Q: What does RPA@r2SCAN give for Ga1 N4 Sc1 Y2 in #69?
A: The total-energy difference E − E(ordered Pmm2) is 14.06 meV/atom.

Task: estimate the rev-vdW-DF2 result for N4 Nb3 Ta1 in #8 (remark: doubtful: it includes the strain energy of another functional's geometry).
Answer: total-energy difference E − E(ordered Pmm2) -0.560 meV/atom

Task: estimate the DFT-HSE06 result for MgZnHg2SeTe3 in Aem2.
Answer: total-energy difference E − E(ordered Pmm2) -7.768 meV/atom

Q: What does rMS-RPBEl give for Al4 Co1 Ir1 Ni2 in #69 (remark: doubtful: it includes the strain energy of another functional's geometry)?
A: The total-energy difference E − E(ordered Pmm2) is 4.036 meV/atom.